{"compound": "TaAsO4", "space_group": "P-1", "method": "HSE06", "computed lowest direct bandgap [eV]": 4.05, "computed energy gap including spin-orbit interaction [eV]": 3.90, "computed lowest direct energy gap with spin–orbit effects [eV]": 3.99}
{"compound": "Sr6Sb2ON", "space_group": "Fm-3m", "system": "121Sb Mössbauer spectrum", "method": "r2SCAN+rVV10", "chemical isomer shift of antimony with respect to InSb [mm/s]": 1.68, "Sb Mössbauer quadrupole coupling constant e²qQ [mm/s]": 0.00}
{"compound": "PdAu2", "space_group": "I4/mmm", "method": "r2SCAN", "elastic constant C11 [GPa]": 185, "elastic constant C12 [GPa]": 141, "elastic constant C13 [GPa]": 161, "elastic constant C33 [GPa]": 182, "elastic constant C44 [GPa]": 57.4, "elastic constant C66 [GPa]": 32.6}
{"compound": "FePdAu", "space_group": "I4mm", "method": "r2SCAN", "Re(ε) at 633 nm": -7.2, "imaginary dielectric function ε_2(633 nm)": 16}